first transition state in the aqueous cleavage of the Si-O bond of Si(OH)3-OH by H3PO4, 2 further explicit waters, etchant at 1 mol/L, associative path; at this point: Si-O forms by B3LYP-D4/C-PCM -> Si-O bond distance (bond to the leaving group) 1.676 Å, imaginary-mode frequency νi (magnitude) 124 1/cm, internuclear distance of the nascent Si–O bond 2.158 Å, angle between the forming bond and the leaving-group bond 82 °
the first transition state in the aqueous cleavage of the Si-O bond of Si(CH3)(OH)2-OSiH3 (a cluster model of a low-k organosilicate) by HF, 1 further explicit water, etchant at 1 mol/L, associative path; at this point: Si-F forms and 2 H transfers by B3LYP-D4/C-PCM -> Si-O bond distance (bond to the leaving group) 1.718 Å, imaginary-mode frequency νi (magnitude) 164 1/cm, internuclear distance of the nascent Si–F bond 1.964 Å, angle between the forming bond and the leaving-group bond 173 °
TS1 for Si-O hydrolysis of SiF3-OSi(OH)3 (SiO2 cluster model) in water, no further explicit waters, etchant at 1 mol/L, associative path; at this point: Si-O forms by B3LYP-D4/C-PCM -> Si-O bond distance (bond to the leaving group) 1.602 Å, imaginary-mode frequency νi (magnitude) 148 1/cm, internuclear distance of the nascent Si–O bond 2.253 Å, angle between the forming bond and the leaving-group bond 84 °
the second intermediate in the aqueous cleavage of the Si-O bond of Si(OH)3-OAs(OH)2 (a cluster model of arsenic-doped oxide) by HF2⁻ with NH4⁺, 3 further explicit waters, etchant at 1 mol/L, its parts already together, associative path; at this point: adduct by B3LYP-D4/C-PCM -> Si-O bond distance (bond to the leaving group) 1.830 Å, interatomic distance between Si and F in the new bond 1.711 Å, ∠(new ligand–central atom–leaving group) 179 °